Relaxed structures from a DFT study of Al on Ga's site next to F on N's site in GaN (P63mc)

They can include metastable forms, forms that only their symmetry keeps from distorting, and reference structures, such as a clean host or a free molecule. Many lattices were held, and may come from another functional. Learned potentials proposed many of the starting structures, and made any amorphous part.

A supercell with the defect (1 Al, 1 F, 77 Ga and 77 N atoms, charge +1, net moment 1 μB), relaxed in HSE06:
156
Lattice="11.1438 -2.7574 5.1846 -1.592 -8.2721 10.3692 6.3679 -5.5148 -10.3692" pbc="T T T"
N 7.959 -6.434 -8.412
Ga 6.361 -7.357 -7.788
N 6.361 -7.36 -5.835
N 9.563 -7.362 -5.831
N 12.736 -7.343 -5.801
N 4.779 -4.596 -5.822
Ga 6.368 -9.194 -5.191
Ga 7.961 -6.463 -5.233
Ga 4.775 -6.436 -5.189
Ga 11.142 -6.43 -5.18
N 7.961 -6.431 -3.275
N 6.369 -9.194 -3.234
N 9.55 -9.193 -3.226
N 12.735 -9.191 -3.231
N 15.915 -9.191 -3.233
N 4.781 -6.432 -3.232
N 11.138 -6.431 -3.223
N 3.202 -3.68 -3.228
N 6.424 -3.709 -3.219
Al 8.003 -4.624 -2.868
Ga 4.775 -10.109 -2.598
Ga 7.96 -10.116 -2.595
Ga 11.147 -10.115 -2.597
Ga 14.325 -10.111 -2.593
Ga 6.37 -7.352 -2.622
Ga 9.548 -7.357 -2.607
Ga 12.737 -7.354 -2.593
Ga 15.919 -7.354 -2.594
Ga 4.796 -4.598 -2.588
F 8.345 -4.842 -1.102
N 6.361 -7.352 -0.657
N 6.366 -12.866 -0.638
N 4.771 -10.114 -0.644
N 7.959 -10.108 -0.639
N 11.156 -10.119 -0.643
N 14.329 -10.11 -0.639
N 9.56 -7.371 -0.641
N 12.736 -7.35 -0.637
N 3.192 -7.348 -0.638
N 4.773 -4.587 -0.632
N 11.155 -4.59 -0.638
N 3.18 -1.836 -0.635
Ga 4.775 -11.952 0.003
Ga 11.15 -11.955 -0.003
Ga 7.957 -11.949 -0.001
Ga 14.326 -11.947 -0.001
Ga 3.184 -9.187 -0.001
Ga 6.355 -9.214 -0.007
Ga 9.57 -9.223 -0.002
Ga 12.741 -9.192 0
Ga 4.771 -6.422 0.009
Ga 11.152 -6.437 0.004
Ga 14.332 -6.436 0.002
Ga 3.167 -3.672 0.003
Ga 1.59 -0.916 0.004
Ga 7.956 -6.629 0.062
Ga 6.3 -3.627 0.093
N 6.367 -9.183 1.946
N 9.557 -9.187 1.949
N 9.549 -14.699 1.953
N 4.776 -11.947 1.956
N 7.959 -11.943 1.954
N 11.147 -11.946 1.95
N 14.33 -11.947 1.953
N 3.185 -9.191 1.953
N 12.741 -9.191 1.953
N 1.592 -6.435 1.953
N 4.775 -6.43 1.959
N 7.962 -6.431 1.957
N 11.15 -6.434 1.954
N 3.175 -3.679 1.955
N 6.331 -3.654 2.029
N 9.554 -3.678 1.964
Ga 6.368 -12.867 2.586
Ga 9.555 -12.862 2.584
Ga 12.738 -12.861 2.594
Ga 4.775 -10.109 2.589
Ga 7.961 -10.102 2.582
Ga 11.15 -10.111 2.592
Ga 14.332 -10.109 2.592
Ga 3.18 -7.355 2.594
Ga 6.35 -7.356 2.608
Ga 9.571 -7.358 2.606
Ga 12.749 -7.356 2.591
Ga 1.585 -4.597 2.593
Ga 4.748 -4.601 2.624
Ga 7.94 -4.583 2.588
Ga 11.161 -4.606 2.61
Ga 3.187 -1.84 2.586
Ga 6.359 -1.81 2.624
N 9.563 -12.869 4.537
N 12.74 -12.865 4.547
N 1.603 -10.114 4.546
N 4.781 -10.111 4.545
N 7.963 -10.098 4.534
N 11.148 -10.109 4.545
N 3.185 -7.357 4.548
N 9.552 -7.35 4.548
N 12.732 -7.354 4.543
N 1.591 -4.598 4.547
N 7.959 -4.596 4.538
N 14.325 -15.625 4.553
N 6.375 -12.871 4.551
N 6.368 -7.353 4.55
N 4.77 -4.603 4.568
N 11.142 -4.595 4.553
Ga 7.984 -11.935 5.138
Ga 12.737 -14.699 5.196
Ga 4.772 -11.947 5.166
Ga 11.15 -11.947 5.182
Ga 3.191 -9.193 5.187
Ga 6.37 -9.192 5.184
Ga 9.558 -9.19 5.181
Ga 12.739 -9.191 5.184
Ga 1.596 -6.434 5.185
Ga 4.773 -6.439 5.195
Ga 7.959 -6.431 5.186
Ga 11.144 -6.435 5.187
Ga 3.181 -3.681 5.19
Ga 6.366 -3.675 5.184
Ga 9.547 -3.678 5.186
N 12.736 -14.705 7.146
N 7.955 -11.955 7.098
N 11.143 -11.949 7.139
N 3.195 -9.205 7.142
N 6.368 -9.197 7.138
N 9.551 -9.196 7.136
N 1.593 -6.44 7.139
N 4.776 -6.441 7.145
N 7.957 -6.435 7.137
N 11.14 -6.438 7.137
Ga 9.553 -12.864 7.764
Ga 12.739 -12.867 7.776
Ga 1.599 -10.114 7.78
Ga 4.787 -10.125 7.78
Ga 7.959 -10.115 7.75
Ga 11.146 -10.11 7.773
Ga 0.001 -7.354 7.778
Ga 3.186 -7.36 7.777
Ga 6.369 -7.357 7.778
Ga 9.548 -7.354 7.771
N 4.766 -10.1 9.734
N 7.957 -10.106 9.715
N 11.144 -10.112 9.73
N 6.372 -7.362 9.732
N 3.181 -7.346 9.731
N 9.55 -7.35 9.726
Ga 11.176 -11.947 10.372
Ga 8.112 -11.85 10.436
Ga 3.17 -9.176 10.371
Ga 6.359 -9.192 10.378
Ga 9.568 -9.171 10.365
N 11.147 -11.952 12.324
N 6.365 -9.191 12.329
N 9.549 -9.195 12.318
Ga 7.955 -10.092 12.98
